Calculated properties

With PBEsol on HSE06 geometries, we obtain for Ga-site K in GaN (gallium nitride) (charge +1, spin 3/2, about Cs symmetry, nucleus: K with 5 N at 2.36 to 3.20 Å, part of the defect, 2.36 Å from the atom with the most spin) (remark: a state with opposed spins is lower; the ground state is unsure) a C_Q(³⁹K) of -0.93 MHz and a net spin within the atom's Voronoi cell of 0.110 electrons.